Computed values

Calculations on Gd/Nb co-substituted Pca2₁ ZrO2 (Gd on 6.25% of cation sites, Nb on 6.25% of cation sites) (0 GPa, one Zr28Gd2Nb2O64 quasirandom supercell, lowest of the unconstrained ferroelectric switching paths found, 32 formula units) with HSE06 on r2SCAN+rVV10 geometries (remark: not checked against measurements) yield a transition-state energy for polarization switching, relative to the initial polar state of 22.6 meV per formula unit.